When AlTaO4 in Cmc21 is calculated with PBE0, the calculated band gap is 5.68 eV. We ran PET-MAD-S 1.6+D3(BJ) (machine-learned potential) on MgHgI4 in P21/m and found that its volume is 40.1 Å³ per atom.